With ωB97M-V//r2SCAN+rVV10, we obtain for the reaction O-H* + HfCp(OMe)3 → O-Hf(OMe)3* + CpH (HfCp(OMe)3 = (cyclopentadienyl)trimethoxohafnium) at a full inhibitor layer of butanethiol (bound by BuSH + OH* → C4H9S* + H2O; 3.3 per nm²), less one molecule per cell, on a-HfO2 with a surface OH coverage of 6.7 per nm² (1.19 nm² surface unit cell) (remark: not checked against measurements; one patch of a glass that a learned potential made) an ETS − E(separated reactants) of -0.15 eV, a barrier height measured from the adsorbed state of 1.59 eV, a transition-state energy difference between the inhibited and uninhibited surfaces (inhibited − uninhibited, each at its best site) of 1.36 eV, a reaction energy to the adsorbed products, relative to the separated reactants of -1.09 eV and a net reaction energy with reactants and products at infinite separation of -0.61 eV.

With transition-state theory on optB88-vdW//r2SCAN+rVV10, we obtain for the reaction [C6H5N]H* + Zr(NMe2)4 → [C6H5N]Zr(NMe2)3* + HNMe2 (Zr(NMe2)4 = tetrakis(dimethylamido)zirconium) at a full inhibitor layer of aniline (bound by aniline → C6H6N* + ½ H2; 2.7 per nm²) on W (110), bare (10 Pa gas pressure, 1.48 nm² cell) (remark: not checked against measurements; with estimated vibrations) a kB T² d ln k/dT for the reaction from the adsorbed state at 250 °C of 0.84 eV, a log10(k/s⁻¹) from the adsorbed state at 250 °C of -0.1, a log10 of the backward rate constant (s⁻¹) at 250 °C of 3.6 and a log10 of the reaction probability at 250 °C of -8.9.